When C19H11Cl2MnN3 (space group P-1) is calculated with r2SCAN+rVV10 shifted to the HSE06 gap, the computed absorption threshold measured from the band-gap energy is 0.64 eV, the optical absorption edge at 10 μm⁻¹ (direct transitions only) is 3.64 eV, the absorption coefficient at 589 nm from direct transitions is 0.00 per μm and the ideal PCE at 0.5 μm absorber thickness (direct transitions only) is 4.9 %.
When NaGa3Te5 (space group R32) is calculated with r2SCAN+rVV10 shifted to the HSE06 gap, the computed absorption threshold measured from the band-gap energy is 0.16 eV, the optical absorption edge at 10 μm⁻¹ (direct transitions only) is 2.68 eV, the absorption coefficient at 589 nm from direct transitions is 2.3 per μm and the ideal PCE at 0.5 μm absorber thickness (direct transitions only) is 20.7 %.
When Nd2Cu2O2SeS (space group P4mm) is calculated with r2SCAN shifted to the HSE06 gap (remark: 4f levels left out), the computed absorption threshold measured from the band-gap energy is 0.07 eV, the optical absorption edge at 10 μm⁻¹ (direct transitions only) is 3.48 eV, the absorption coefficient at 589 nm from direct transitions is 0.00 per μm and the ideal PCE at 0.5 μm absorber thickness (direct transitions only) is 7.7 %.
We ran r2SCAN+rVV10 shifted to the HSE06 gap on stannite Cu2ZnSiTe4 (space group I-42m) and found that its computed absorption threshold measured from the band-gap energy is 0.19 eV, its optical absorption edge at 10 μm⁻¹ (direct transitions only) is 1.92 eV, its absorption coefficient at 589 nm from direct transitions is 17 per μm and its ideal PCE at 0.5 μm absorber thickness (direct transitions only) is 26.5 %.